intermediate in the aqueous oxidation of the Ge-Sn bond of Ge(OH)3-SnH3 (a cluster model of GeSn) by peracetic acid, 3 further explicit waters, etchant at 1 mol/L, multistep oxidation; at this point: adduct
functional: B3LYP-D4/C-PCM
interatomic distance r(Ge-Sn) for the bond to the departing group: 2.638 Å